First-principles data

[r2SCAN] BV2 (P-3m1): cell volume per atom = 11 Å3/atom
[PET-OMAD-S (machine-learned potential)] ordered Ga0.5Al0.5N (P3m1), ε_biax = +2% in the (0001) plane: cell volume per atom = 11 Å3/atom
[PBEsol] B2PSb (R3m), +3% [0001] uniaxial strain, lateral dimensions fixed: mean nearest-neighbour (NN) spacing = 2.050 Å, shortest bond length from B to its first coordination sphere = 1.961 Å, distance from boron to the furthest atom in its first coordination sphere = 2.343 Å
[PBEsol] InScAl2N4 (R-3m): me* = 0.48 m_e